- iron cluster containing 6 atoms, supported on titanium(0001), lowest form found, unreacted with the surface: RPBE (remark: the same calculation in r2SCAN+rVV10 missed its lab check; a larger cell may hold a lower, longer shape; rests on an intact structure that is metastable against reacting with the surface; the slab's magnetism may be an artefact; its magnetic state differs between methods) ΔE of fission into supported clusters of size 3 and 3 0.31 eV
- a 6-atom W cluster on bare α-MoO3(010), lowest form found, unreacted with the surface: r2SCAN+rVV10 (remark: this method missed its lab check; may include a change of the surface itself; an atom lies within the surface; rests on an intact structure that is metastable against reacting with the surface) ΔE of fission into supported clusters of size 3 and 3 -1.14 eV